DFT results

Crystal & Space group & Case & Method & Remark & Result \\
\hline
ZrNi₄S₄ & No. 121 & - & SevenNet-l3i5 (machine-learned potential) & - & elastic constant C11 113.6 GPa; elastic constant C12 61.81 GPa; elastic constant C13 85.63 GPa; elastic constant C33 139.3 GPa; elastic constant C44 -5.98 GPa \\
lithium orthophosphate & No. 62 & - & PBEsol & doubtful & hole mass (harmonic mean over directions) 3.994 m_e \\
strontium monoxide & No. 194 & - & PBEsol & - & hole mass (harmonic mean over directions) 0.754 m_e; median energy of the optical transitions 8.185 eV \\
MnPb2 & I4/mcm & - & MACE-MPA-0 (machine-learned potential) & not the ground state & volume 24.5 Å³ per atom \\
VMoSe4 & Cm & - & r2SCAN+SOC & - & density of states within about 0.2 eV of the Fermi level 0.573 states/eV per atom \\
Al₂Se₃S₂ & No. 8 & - & MACE-MPA-0+D3(BJ) (machine-learned potential) & - & volume 23.6 Å³ per atom \\
Y₂ScGaN₄ & No. 25 & - & MACE-MPA-0 (machine-learned potential) & - & volume 12.8 Å³ per atom \\
Al6Te7Se & Pm & at 1.5 GPa & r2SCAN+D3(BJ) & - & longest distance from Al to its first shell of neighbours 3.186 Å; change in volume -4.756 % \\